Calculated properties

alpha-GaN, Mn_{Ga}–V_{Ga} center, total magnetic moment 4 μB for q = +1 and 5 μB for q = 0 by DD-r2SCAN (remark: the spin is unsure; such values missed their lab check) -> vertical luminescence energy for conduction-band electron capture, initial defect charge +1 1.79 eV, optical ionization energy (vertical) for electron detrapping from charge 0 3.23 eV, vertical emission energy for recombination of a valence band hole with the defect in charge state 0 0.46 eV, vertical optical ionization energy, hole to the valence band, initial charge state +1 1.90 eV
aqueous reaction of the OH⁻ ion with SiF3-OB(OH)2 (a model cluster for borosilicate glass) that breaks the Si–O bond, 3 additional explicit water molecules, 1 M etchant, associative mechanism by PBE0-D3(BJ)/SMD//B3LYP-D4 (remark: this method missed its lab check) -> Gibbs free energy of activation ΔG‡ at 25 °C for the greatest climb from the reactants or any previously reached minimum 60.8 kJ mol⁻¹, per-bond log10 TST rate (rate in s⁻¹) for 1 M etchant at T = 25 °C 2.1
V_O near the a-Al2O3/a-InGa3Zn2O8 interface, 5.2 Å into the amorphous Al2O3 from interface 1, total charge +2, reaction: H in the O vacancy + H on a nearby anion → the vacancy + H2 by r2SCAN + transition-state theory with a kT/h prefactor (remark: one path at one site in one model; the H2 is bound to the site; the reactants have a lower arrangement; not checked against measurements) -> log10 of the ZPE-corrected forward rate constant in s⁻¹ at 125 °C 1.1, log10 of the ZPE-corrected forward rate constant in s⁻¹ at 400 °C 6.1
an isolated pair of neutral Co and Sn atoms, lowest electronic state found, relative to the separate atoms by scalar-relativistic ωB97M-V (remark: not checked against measurements) -> interaction energy at a separation of 0.7 Å 629.4 eV, interaction energy at a separation of 0.8 Å 385.2 eV, interaction energy at a separation of 0.9 Å 244.8 eV, interaction energy at a separation of 1 Å 156.8 eV, interaction energy at a separation of 1.1 Å 100.0 eV, interaction energy at a separation of 1.2 Å 63.94 eV
bond scission of adsorbed SiH2Cl2 that gives SiH2Cl* and Cl* on tungsten (110) by rev-vdW-DF2 (remark: not checked against measurements) -> Δ_rE for separately adsorbed species -0.81 eV
hydroxylated (101) face of α-cristobalite (SiO2) bearing 4.9 Q³ silanols per nm², etch step (*O)SiF3 + CH3F(g) → *OCH3 + SiF4(g) (CH3F breaking the last Si-O back bond; once the site has reacted with 2 HF), 1.63 nm² supercell by r2SCAN+rVV10 (remark: the saddle covers only a later part of the step) -> zero-point energy term ΔZPE in the reaction barrier from the adsorbed state -0.05 eV, change in zero-point energy from the separated reactants to the transition state -0.01 eV
SiO2/Si(111), O atom (bonded to 2 Si at 1.59 to 1.60 Å with an angle of 167°; 3.0 Å from the defect's centre; 5.9 Å into the amorphous SiO2 from the interface) at interstitial H (charge +1; 5.1 Å into the amorphous SiO2 from the interface) in a stack by HSE (remark: one small model of the interface) -> ground-state IAO charge of O -0.92 e
gas-phase dissociation BCl3(PMe3)⁻ (in loosely held pieces) → BCl2(PMe3) + Cl⁻ by ωB97M-V//ωB97X-D3(BJ) (remark: not checked against measurements; the ion is at best metastable; a dipole-bound anion wouldn't show in this basis) -> dissociation energy (T = 0 K) 0.58 eV
gas-phase dissociative electron attachment e⁻ + Cu(acac)(SMe2) → Cu(SMe2) + acac⁻, acac: acetylacetonato by ωB97M-V//ωB97X-D3(BJ) (remark: not checked against measurements) -> 0 K thermochemical threshold energy 1.46 eV
CHC(C)O* + O* → CC(C)O* + OH* on Mo(321) by RPBE//rev-vdW-DF2 -> activation energy relative to the separately adsorbed reactants 1.94 eV
SiHBr on Si-terminated tetragonal MoSi2(112) by rev-vdW-DF2 -> q_Bader(ads) 0.00 e, work function change upon adsorption at one adsorbate per 1.24 nm² 0.23 eV, highest harmonic wavenumber of the adsorbate 2117 cm-1
AbbA AcB-stacked antiparallel heterobilayer of SnS2 on GaS, atomic planes listed from the bottom, A/B/C for anions, layers strained to share one in-plane unit cell by DFT-LDA (remark: not checked against measurements) -> energy difference from the AbbA BaC stacking order 60.00 meV per unit cell, vdW gap d_vdW (atomic plane to atomic plane) 3.675 angstrom, out-of-plane potential difference (top minus bottom, in vacuum) -26.4 mV
amorphous porous organosilicate (SiCOH) with a 2:3 molar ratio of methyl groups to silicon (Si27C18O45H54 structural model), one Xe atom, at the bottleneck in one periodic cell, closest contact 2.84 Å between Xe of the gas and H of the glass, opening centred 2.54 Å from the nearest atom of the undisturbed structure by r2SCAN+rVV10 (remark: the glass is a bond-switching model) -> hopping distance for the barrier crossing 4.4 angstrom, maximum net displacement of a glass atom in the jump over the barrier 1.0 angstrom, activation energy for that single hop out of the shallower well (coarser computational settings) 0.14 eV, hopping barrier for that one jump from its deeper minimum, using coarser settings 0.22 eV
CH3 adsorbed on the (110) facet of Al3Ti with Al as the terminating layer by r2SCAN+rVV10//rev-vdW-DF2 (remark: the same calculation in rev-vdW-DF2 missed its lab check on binding energies) -> G_ads (harmonic), 10 Pa, 200 °C -0.63 eV, G_ads (harmonic), 10 Pa, 300 °C -0.41 eV, G_ads (harmonic), 10 Pa, 400 °C -0.20 eV
the (30-35) twin boundary in WC-type MoP by GGA-PBEsol (remark: not checked against measurements) -> W_sep 3.91 J/m²
antipolar orthorhombic Pbca Hf0.5Zr0.5O2 with a germanium cation fraction of 6.25%, in-plane lattice fixed to the polar phase's (001) plane at +3% biaxial strain, most stable orientation of this phase, one Hf15Zr15Ge2O64 special quasirandom structure by DFT-LDA (remark: not checked against measurements) -> pseudocubic short-axis length 4.824 angstrom, intermediate axis length of the pseudocubic unit cell 5.126 angstrom, longest cell edge in the pseudocubic setting 5.371 angstrom